According to r2SCAN+rVV10, the NbN(10-10) [P-6m2]/Ba<sub>3</sub>P<sub>14</sub>(011) [P2<sub>1</sub>/c] interface has a shortest interatomic distance across the interface of 1.70 Å and an interface dipole potential step ΔV of 1.54 eV.